Task: estimate the Eliashberg theory (on r2SCAN's linear response, with PBEsol's spin-orbit correction) result for A15 AuZr3 in Pm-3n.
Answer: Sommerfeld coefficient γ (r2SCAN, SOC-corrected where applicable) 13.84 mJ/(mol K²), Tc (anisotropic Eliashberg, r2SCAN, any SOC correction included) 2.8 K, EPC constant λ 0.62, isotropic Migdal–Eliashberg critical temperature 2.7 K, r2SCAN pairing gap variation over the Fermi surface, with spin-orbit correction if any 33 % and r2SCAN London penetration depth λL in the clean limit, including any SOC correction 71 nm
In experiments on it, the superconducting temperature is 0.9 K (A15, highest reported, composition may deviate from 3:1).

Q: What does r2SCAN with the coupling to phonons give for Al2MoTi3 in P-3m1?
A: The Sommerfeld coefficient γ (r2SCAN, SOC-corrected where applicable) is 6.58 mJ/(mol K²).

Task: estimate the Eliashberg theory (on r2SCAN's linear response, with PBEsol's spin-orbit correction) result for TaInS2 in P-6m2.
Answer: Sommerfeld coefficient γ (r2SCAN, SOC-corrected where applicable) 5.02 mJ/(mol K²), Tc (anisotropic Eliashberg, r2SCAN, any SOC correction included) 1.6 K, electron-phonon coupling strength from r²SCAN with any correction for spin-orbit interaction 0.57, Tc from the isotropic Eliashberg equations using r2SCAN with any SOC correction applied 1.3 K, r2SCAN London penetration depth λL in the clean limit, including any SOC correction 65 nm and intrinsic coherence length ξ0 (r²SCAN, SOC-corrected where applicable) 397 nm

Q: What does Eliashberg theory (on r2SCAN's linear response, with PBEsol's spin-orbit correction) give for Hg5IrY6 in Immm?
A: The Sommerfeld coefficient γ (r2SCAN, SOC-corrected where applicable) is 26.89 mJ/(mol K²), the Tc (anisotropic Eliashberg, r2SCAN, any SOC correction included) is 1.2 K, the EPC constant λ is 0.61, the isotropic Migdal–Eliashberg critical temperature is 1.2 K, the London penetration depth λL in the clean limit is 76 nm and the intrinsic coherence length ξ0 (r²SCAN, SOC-corrected where applicable) is 296 nm.

Task: estimate the Eliashberg theory (on r2SCAN's linear response, with PBEsol's spin-orbit correction) result for HfMgSc2 in P4/mmm.
Answer: Sommerfeld coefficient γ (r2SCAN, SOC-corrected where applicable) 11.77 mJ/(mol K²), Tc (anisotropic Eliashberg, r2SCAN, any SOC correction included) 1.2 K, EPC constant λ 0.45, Tc from the isotropic Eliashberg equations using r2SCAN with any SOC correction applied 0.6 K, r2SCAN pairing gap variation over the Fermi surface, with spin-orbit correction if any 147 % and r2SCAN London penetration depth λL in the clean limit, including any SOC correction 84 nm

Q: What does Eliashberg theory (on r2SCAN's linear response, with PBEsol's spin-orbit correction) give for Ta2N in P-31m?
A: The Sommerfeld coefficient γ (r2SCAN, SOC-corrected where applicable) is 3.03 mJ/(mol K²), the Tc (anisotropic Eliashberg, r2SCAN, any SOC correction included) is 0.5 K, the EPC constant λ is 0.42, the isotropic Migdal–Eliashberg critical temperature is 0.5 K, the r2SCAN London penetration depth λL in the clean limit, including any SOC correction is 61 nm and the intrinsic coherence length ξ0 (r²SCAN, SOC-corrected where applicable) is 1048 nm.

Task: estimate the r2SCAN with the coupling to phonons result for B2 GaRu in Pm-3m.
Answer: Sommerfeld coefficient γ (r2SCAN, SOC-corrected where applicable) 6.21 mJ/(mol K²)

Task: estimate the Eliashberg theory (on r2SCAN's linear response, with PBEsol's spin-orbit correction) result for Hf2CN in R-3m.
Answer: Sommerfeld coefficient γ (r2SCAN, SOC-corrected where applicable) 3.05 mJ/(mol K²), Tc (anisotropic Eliashberg, r2SCAN, any SOC correction included) 1.6 K, EPC constant λ 0.47, isotropic Migdal–Eliashberg critical temperature 1.5 K, r2SCAN London penetration depth λL in the clean limit, including any SOC correction 34 nm and intrinsic coherence length ξ0 (r²SCAN, SOC-corrected where applicable) 612 nm

Q: What does r2SCAN with the coupling to phonons give for Cu5Si (pentacopper silicide) in P-62m?
A: The Sommerfeld coefficient γ (r2SCAN, SOC-corrected where applicable) is 5.82 mJ/(mol K²).

Q: What does r2SCAN with the coupling to phonons give for La3As2Se in Immm?
A: The Sommerfeld coefficient γ (r2SCAN, SOC-corrected where applicable) is 5.34 mJ/(mol K²).

Q: What does r2SCAN with the coupling to phonons give for Sc2RuIn in P4/mmm?
A: The Sommerfeld coefficient γ (r2SCAN, SOC-corrected where applicable) is 3.44 mJ/(mol K²).

Q: What does r2SCAN with the coupling to phonons give for Cu3PdLa2 in Imm2 (spin-orbit: if heavy)?
A: The Sommerfeld coefficient γ (r2SCAN, SOC-corrected where applicable) is 17.89 mJ/(mol K²).

Q: What does r2SCAN with the coupling to phonons give for AlZr2N MAX phase?
A: The Sommerfeld coefficient γ (r2SCAN, SOC-corrected where applicable) is 4.85 mJ/(mol K²).

Q: What does r2SCAN with the coupling to phonons give for CuNbSi in P4/nmm?
A: The Sommerfeld coefficient γ (r2SCAN, SOC-corrected where applicable) is 1.12 mJ/(mol K²).

Q: What does r2SCAN with the coupling to phonons give for Zn3Ni2Ge in Fd-3m?
A: The Sommerfeld coefficient γ (r2SCAN, SOC-corrected where applicable) is 5.75 mJ/(mol K²).